Q: What does ωB97M-V//ωB97X-D3(BJ) (ωB97X-V for some structures) give for the product complex of the gas-phase abstraction ReCl5 + SiCl3 → ReCl4 + SiCl4 (quartet) (remark: not checked against measurements; strong spin-orbit coupling is left out)?
A: The relative enthalpy at 298 K (vs. separated reactants) is -250.0 kJ mol⁻¹.

Q: What does PBE0-D3(BJ)//ωB97X-D3(BJ) give for the pre-reaction complex for the gas-phase abstraction reaction Al(CH$_{3}$)$_{3}$ + F → Al(CH$_{2}$)(CH$_{3}$)$_{2}$ + HF (doublet state) (remark: not checked against measurements)?
A: The relative enthalpy at 298 K (vs. separated reactants) is -344.8 kJ mol⁻¹.

Q: What does r2SCAN-D4//ωB97X-D3(BJ) give for the reactant complex of the gas-phase oxidative addition Pt(CH3)2(cod) + HBr → PtH(CH3)2(cod)Br (singlet; cod: 1,5-cyclooctadiene) (remark: not checked against measurements)?
A: The relative enthalpy at 298 K (vs. separated reactants) is -38.3 kJ mol⁻¹.

Q: What does PBE0-D3(BJ)//ωB97X-D3(BJ) give for the reactant complex of the gas-phase reaction Ru(C2H5)Cp(CO)2 + Si(NH2)(OSiH3)3 → Ru(NHSi(OSiH3)3)Cp(CO)2 + C2H6 (singlet; second reactant: a molecular model of an amino group on oxide; surface modeled: silicon oxynitride) (remark: not checked against measurements)?
A: The relative enthalpy at 298 K (vs. separated reactants) is -30.2 kJ mol⁻¹.